Simulation summary

Crystal; Case; Theory; Remark; Adsorption energy for molecular (undissociated) adsorption, negative if favorable [eV]
amorphous HfO2 bearing 6.7 fluorine atoms per square nanometer; "tricarbonyl(trimethylenemethane)ruthenium adsorbed on a full inhibitor layer of butanethiol (bound by BuSH + F* → C4H9S* + HF; 4.2 per nm²), less one molecule per cell,, 1.19 nm² cell"; ωB97M-V//r²SCAN+rVV10; "not checked against measurements; one patch of a glass that a learned potential made; the slab has a lower form"; -0.85
amorphous SiO2 with 4.1 OH/nm²; "MoCl5 adsorbed on a full inhibitor layer of (dimethylamino)dimethyl(octyl)silane (bound by SiMe2(nOct)(NMe2) + H* → SiC10H23* + C2H7N; 2.8 per nm²), less one molecule per cell,, 1.45 nm² cell"; HSE06-D3(BJ)//r²SCAN+rVV10; "not checked against measurements; a better pose may have been missed; one patch of a glass that a learned potential made; the reference layer relaxed to a lower form; the slab has a lower form"; -0.75
amorphous Ta2O5 with 4.7 OH per nm², carrying the product of Ru(PhEt)(Et-chd) → RuC8H12* + C8H10* (and then C8H10 leaves to the gas); H2 adsorbed, 1.27 nm² cell; HSE06-D3(BJ)//r²SCAN+rVV10; "not checked against measurements; includes a rearrangement of the surface; one patch of a glass that a learned potential made; the precursor's own reaction is doubtful; the slab has a lower form"; -0.34
native copper oxide modeled as Cu2O(100) with 5.6 bridging OH nm⁻²; "H2O adsorbed on a full inhibitor layer of ethanol (bound by EtOH + OH* → C2H5O* + H2O; 5.6 per nm²), 1.43 nm² cell"; rev-vdW-DF2//r²SCAN+rVV10; r2SCAN+rVV10 missed its lab check on layers' densities and losses; -0.09
clean ruthenium (0001) surface; "tris(acetylacetonato)ruthenium adsorbed on a full inhibitor layer of butanethiol (bound by BuSH → C4H9S* + ½ H2; 5.7 per nm²), 1.57 nm² cell"; optB88-vdW//r²SCAN+rVV10; not checked against measurements; -1.03
clean tungsten (110) surface; "MoCl5 adsorbed on a full inhibitor layer of (3-aminopropyl)triethoxysilane (bound by APTES → SiC7H18NO2* + C2H5O*; 1.3 per nm²), less one molecule per cell,, 1.48 nm² cell"; rev-vdW-DF2//r²SCAN+rVV10; "not checked against measurements; its electronic state is in doubt"; -6.55
amorphous Al2O3 with 7.2 OH per nm², carrying the product of O-H* + MoOF4 → O-MoOF3* + HF; H2 adsorbed, 1.11 nm² cell; r²SCAN+rVV10; "not checked against measurements; one patch of a glass that a learned potential made; the slab has a lower form"; -0.10
β-phase Si3N4 (0001) facet with areal densities [Cl] = 6.0 nm⁻² and [NH] = 6.0 nm⁻²; RuO4 adsorbed, 1.50 nm² cell; rev-vdW-DF2//r²SCAN+rVV10; not checked against measurements; -0.22
TiN(100) (clean surface); "MoO2Cl2 adsorbed on a full inhibitor layer of 2,2,6,6-tetramethyl-3,5-heptanedione (enol) (bound by Hthd → C11H19O2* + ½ H2; 1.7 per nm²), 1.78 nm² cell"; rev-vdW-DF2//r²SCAN+rVV10; "not checked against measurements; it binds more strongly between the inhibitors; its electronic state is in doubt; the adsorbed precursor is ionized, so this holds only at about one per cell"; -1.03
model native oxide of W: a-WO3, 4.1 OH nm⁻²; "H2 adsorbed on a full inhibitor layer of acetic acid (bound by AcOH + OH* → C2H3O2* + H2O; 3.4 per nm²), 1.46 nm² cell"; ωB97M-V//r²SCAN+rVV10; "r2SCAN+rVV10 missed its lab check on layers' densities and losses; one patch of a glass that a learned potential made; the reference surface relaxed to a lower form"; -0.13
OH-terminated a-MoO3 (4.1 OH/nm²) as a model for molybdenum native oxide; "tricarbonyl(trimethylenemethane)ruthenium adsorbed on a full inhibitor layer of butanethiol (bound by BuSH + OH* → C4H9S* + H2O; 4.1 per nm²), less one molecule per cell,, 1.46 nm² cell"; HSE06-D3(BJ)//r²SCAN+rVV10; "not checked against measurements; one patch of a glass that a learned potential made"; -0.71
MoOF4-reacted AlN(0001) (N-H* → N-MoOF3*, HF byproduct) with an initial termination of NH2 on 3/4 and NH3 on 1/4 of the top Al sites; H2 adsorbed, 1.00 nm² cell; r²SCAN+rVV10; "not checked against measurements; the polar slab has an unscreened field; the precursor's own reaction is doubtful; the reference surface relaxed to a lower form"; -0.10
clean copper (111) surface; "HfCl4 adsorbed on a full inhibitor layer of phenylphosphonic acid (bound by PhPO3H2 → PC6H6O3* + ½ H2; 4.7 per nm²), less one molecule per cell,, 1.48 nm² cell"; rev-vdW-DF2//r²SCAN+rVV10; "not checked against measurements; it binds more strongly between the inhibitors"; -0.49
m-ZrO2(-111) hydroxylated with 4.5 bridging OH nm⁻²; "tetrakis(dimethylamido)zirconium adsorbed on a full inhibitor layer of aniline (bound by aniline + OH* → C6H6N* + H2O; 2.3 per nm²), less one molecule per cell,, 1.33 nm² cell"; optB88-vdW//r²SCAN+rVV10; not checked against measurements; -2.07
Si(100)-(2×1), with one NH2 and one H on each dimer, and every NH2 on the same side of the row; "HfCl4 adsorbed on a full inhibitor layer of butanethiol (bound by BuSH + NH2* → C4H9S* + NH3; 3.4 per nm²), less one molecule per cell,, 1.18 nm² cell"; HSE06-D3(BJ)//r²SCAN+rVV10; not checked against measurements; -1.68
wurtzite CoO(0001) with 5.7 bridging OH per nm² (a model of cobalt's native oxide); "MoO2Cl2 adsorbed on a full inhibitor layer of aniline (bound by aniline + OH* → C6H6N* + H2O; 3.6 per nm²), less one molecule per cell,, 1.40 nm² cell"; rev-vdW-DF2//r²SCAN+rVV10; "not checked against measurements; includes a rearrangement of the surface; this method nearly closes the oxide's gap"; -2.00